DFT results

[r2SCAN] CdK2Se4Si (I-4) (remark: without LO-TO splitting): highest zone-center phonon frequency = 410 cm-1
[BEEF-vdW] GaAl2NAs2 (Cm): density of states within about 0.4 eV of the Fermi level = 0.098 states/eV per atom
[r2SCAN] Ag2H6Sn (P-3m1): formation energy = 0.46 eV/atom
[HISS] AgAuIn3Sn (Pmm2), external pressure of 3 GPa: density of states within about 0.2 eV of the Fermi level = 0.264 states/eV per atom
[r2SCAN+rVV10] LuNaO2 (P63/mmc), -2% strain applied along the [1-100] axis: energy relative to the unstrained cell = 3.942 meV/atom, uniaxial stress, positive in tension = -4.833 GPa
[r2SCAN] Pb2S3Zn (Immm), same cell size and shape as Pb2CdS3: mean distance to the nearest neighbour = 2.748 Å, mean distance from the Zn site to its 6 nearest neighbours = 2.734 Å
[r2SCAN] BaMn2Sn2 (I4/mmm), shear strain of +0.75% between the [100] and [001] directions: mean distance to the nearest neighbour = 2.963 Å, shortest distance from Ba to its first shell of neighbours = 3.675 Å, longest distance from Ba to its first shell of neighbours = 3.810 Å
[r2SCAN] Au2CoRu (I-4m2): density of states within about 0.2 eV of the Fermi level = 0.633 states/eV per atom, mean Fermi velocity = 3.734 10⁵ m/s, spin polarisation near the Fermi level = -61.24 %, largest spin moment on one atom = 2.205 μB